{"compound": "Sc2Ge2Te5", "space_group": "#164", "system": "-0.8% biaxial strain parallel to (0001)", "method": "HSE06", "calculated energy gap [eV]": 0.9}
{"compound": "strontium hafnium oxide (SrHfO3)", "space_group": "#74", "method": "LDA", "calculated energy gap [eV]": 3.8, "experiment": "SrHfO3 (cubic perovskite, Pm-3m): band gap = 6.1 eV"}